Computed values

Within r²SCAN ΔSCF, an In atom (with a share of the trapped electrons; neighbours O at 2.07, 2.13 and 2.32 Å; nearest metal In at 2.99 Å; 2.37 Å from the defect) at an O vacancy holding one H (charge -1; as H on metal; the missing O was bonded to 3 In; nearest metals In at 2.1 Å, In at 2.4 Å, In at 2.5 Å, In at 3.2 Å and In at 3.6 Å) in In<sub>2</sub>O<sub>3</sub> with an amorphous structure (remark: not checked against measurements; a learned potential made the glass; it may ionize in a larger cell; metals trap two of the electrons, and in HSE06 such forms are almost never as stable as charge +1; includes a lasting rearrangement of the glass; without the cell's charged background, about 0.2 eV higher per unit of positive charge) is found to have a core-electron binding energy shift ΔCEBE of In 3d from the In mean in the defect-free film of -0.61 eV.
An In atom (with a share of the trapped electrons; neighbours O at 2.02, 2.03 and 2.12 Å; nearest metal Ga at 2.80 Å; 1.83 Å from the defect) at an O vacancy (charge 0; the missing O was bonded to 2 In and 1 Ga; nearest metals In at 1.7 Å, Ga at 1.7 Å, In at 1.8 Å, Zn at 3.4 Å and In at 3.8 Å) in amorphous InGaZnO<sub>4</sub> with a low mass density of 4.75 g cm⁻³ was studied in LAK ΔSCF on r²SCAN geometries (remark: not checked against measurements; a learned potential made the glass), where its core-electron binding energy shift ΔCEBE of In 3d from the In mean in the defect-free film equals -0.04 eV.
An In atom (with a share of the trapped electrons; neighbours O at 2.17, 2.17 and 2.43 Å; nearest metal Zn at 2.70 Å; 1.08 Å from the defect) at an O vacancy (charge 0; the missing O was bonded to 1 In, 1 Ga and 1 Zn; nearest metals In at 1.1 Å, Zn at 1.8 Å, Ga at 2.9 Å, Zn at 3.1 Å and Zn at 3.3 Å) in amorphous phase of In-Ga-Zn-O with 1:1:4 cation stoichiometry was studied in HSE06 ΔSCF on r²SCAN geometries (remark: not checked against measurements; a learned potential made the glass), where its core-electron binding energy shift ΔCEBE of In 3d from the In mean in the defect-free film equals 0.21 eV.
An In atom (neighbours O at 2.08, 2.18, 2.18 and 2.19 Å; H at 1.92 Å; nearest metal In at 3.09 Å; 1.92 Å from the defect) at an O vacancy holding one H (charge +1; as H on metal; the missing O was bonded to 3 In and 1 Ga; nearest metals In at 2.1 Å, In at 2.4 Å, In at 2.5 Å, Ga at 3.2 Å and Ga at 3.4 Å) in In-Ga-O in the amorphous phase (In:Ga at. ratio 3:1) was studied in HSE06 ΔSCF on r²SCAN geometries (remark: not checked against measurements; a learned potential made the glass; includes a lasting rearrangement of the glass; without the cell's charged background, about 0.2 eV higher per unit of positive charge), where its core-electron binding energy shift ΔCEBE of In 3d from the In mean in the defect-free film equals 0.28 eV.